With DFT-PBEsol, we obtain for monoclinic Cd₈SeSTe₆ (Pm, no. 6) an excess enthalpy over a mechanical mixture of R3m Cd₄STe₃ and R3m Cd₄SeTe₃ of -0.412 meV per atom.